According to r2SCAN, intermetallic TiW (space group Amm2) has a reflectance (450 nm) of 49 %, a reflectance (550 nm) of 50 %, a reflectance (633 nm) of 55 % and a reflectance (650 nm) of 57 %.